According to r2SCAN, Ta14Te7Se19 (No. 1) has an atomic volume of 23.2 Å^3/atom. At the r²SCAN+rVV10 level, SrAl2Te4 (I422) shows an E_form of -0.98 eV/atom. According to r2SCAN, Y6In3O2 (No. 139) has a bulk modulus B of 70 GPa. According to HSE06, KAgCuNbSe4 (No. 40) has a calculated min. direct gap of 2.20 eV and a calculated energy gap including spin-orbit interaction of 2.16 eV. According to r2SCAN, Ca2Sc3RuSn2 (No. 123) (remark: the magnetic order is undecided) has a magnetic moment per atom of 0.00 μB per atom. According to HSE06, as a correction to r²SCAN+rVV10, the (0001) surface of CsMgSiTe3 (P-31m) has an ionization energy (HSE06) of 2.18 eV and a hybrid-functional (HSE06) electron affinity at the most stable facet of -0.37 eV. At the r²SCAN+rVV10 level, the (11-1) InGaI3 surface (No. 14) (remark: perhaps lowered by a distortion) shows a surface energy γ of 0.21 J/m^2. According to r2SCAN, NiPtZn2 (No. 123) has an atomic volume of 12.9 Å^3/atom. According to r2SCAN, Ti6Al4Bi (No. 129) has an E_form of -0.38 eV/atom. At the r2SCAN level, Na8Mg9Al6SiP16 (No. 1) shows an ion-clamped dielectric constant (r²SCAN) of 6.28. According to r2SCAN, Zr18O4N17 (No. 12) has a magnetic moment per atom of 0.00 μB per atom. At the HSE06 level, K2BaO2 (P-3m1) shows a calculated min. direct gap of 4.00 eV and a calculated energy gap including spin-orbit interaction of 3.61 eV. According to r2SCAN, Ba2IrO5 (Pnma) has a magnetic moment per atom of 0.00 μB per atom. At the r²SCAN+U level, IrV3O9 (No. 194) shows a magnetic moment per atom of 0.00 μB per atom. According to r2SCAN, Cs2CaCl4 (I4/mmm) has a mass density of 2.97 g/cm³, a decomposition energy (negative if stable) of 0 meV per atom and a cohesive energy per atom of 3.74 eV/atom. At the r2SCAN level, a neutral vacancy on the germanium sublattice (V_Ge) in zircon ThGeO4 (Ge-rich conditions) shows an E_f of 9.87 eV. According to r²SCAN+rVV10, the (100) surface of Ba2PdGeO6 (Fm-3m) has a surface energy γ of 1.11 J/m^2. At the r2SCAN level, the (110) AgScBr4 surface (No. 65) shows a surface energy γ of 0.09 J/m^2. Experimentally, CuAlO2 (R-3m) has a density of 5.06 g/cm³ (delafossite). According to HSE06, 3R-CuAlO2 has a calculated min. direct gap of 3.99 eV, a mass density of 5.11 g/cm³ and a decomposition energy (negative if stable) of -35 meV per atom. According to r2SCAN, ScCo2Zn (No. 225) has a magnetic moment per atom of 0.00 μB per atom. According to r2SCAN, GdMg11FeSi11O36 (Pm) has an atomic volume of 8.4 Å^3/atom. At the r2SCAN level, Sn5Sb6 (No. 166) shows an atomic volume of 29.6 Å^3/atom. At the r²SCAN+rVV10 level, CuAlSeS (No. 24) shows a mass density of 4.25 g/cm³, a decomposition energy (negative if stable) of 8 meV per atom and a cohesive energy per atom of 4.26 eV/atom. According to r2SCAN, Sc16Pt7Ge8 (No. 1) has an E_form of -1.06 eV/atom.